cubic BaCl$_2$ / r²SCAN+rVV10 / distance to the convex hull 15 meV/atom / cohesive energy per atom 4.63 eV/atom / theoretical density 3.57 g/cm³ [experiment: BaCl2 (Pnma): cohesive energy 4.42 eV per atom (heats of formation); BaCl2 (α, Pnma): density 3.86 g/cm³]
La3AgSiSe7 [P63] / DFT-r2SCAN / distance to the convex hull 0.0 meV/atom / cohesive energy per atom 4.76 eV/atom / theoretical density 5.85 g/cm³